First-principles data

According to ωB97X-D3(BJ), gaseous MoBr⁻ (septet, anion of: molybdenum monobromide) has a Hirshfeld charge on the Mo atom of -0.46 e, a Hirshfeld charge on the Br atom of -0.54 e, a Hirshfeld spin population on the Mo atom of 5.84 and a Hirshfeld spin population on the Br atom of 0.16.